Calculated properties

Crystal, Case, Functional, Remark, Direct multiphonon capture cross-section at 300 K (hole capture at charge +1) [cm²]
GaN, "F(N)-S(N) complex, spin state with total moment 1 μB for defect charge +2 and 0 μB for defect charge +1", r2SCAN + one-dimensional multiphonon theory with HSE06 coupling, "one charge is never the lowest (negative U); the pair isn't bound at some charges; from an extrapolated curve; such values missed their lab check badly, and real capture can be far faster", 3.4e-17